DFT results

Crystal  Symmetry  Theory  Result
monoclinic Ca3Pt3Ga8  C2/m  r2SCAN  mean Bader basin volume V_Bader of Ca 13.1 Å3; mean Bader basin volume V_Bader of Pt 25.9 Å3; mean Bader basin volume V_Bader of Ga 17.5 Å3
NiPtTaO6  P42nm  HSE06  max abs(m) in Ni atomic spheres 1.77 μB; max abs(m) in Pt atomic spheres 0.31 μB; max abs(m) in O atomic spheres 0.15 μB